First-principles data

With ωB97X-D3(BJ), we obtain for gaseous YCl3(PMe3) (name: trichloro(trimethylphosphine)yttrium) a center–ligand internuclear distance R(Y–Cl) of 2.465 Å, a d(Y–P) of 2.775 Å, an angle between two Y–Cl bonds of 120 °, a smallest angle between Y–Cl and Y–P bonds at the same Y atom of 91 ° and a maximum Cl–Y–P valence angle of 93 °.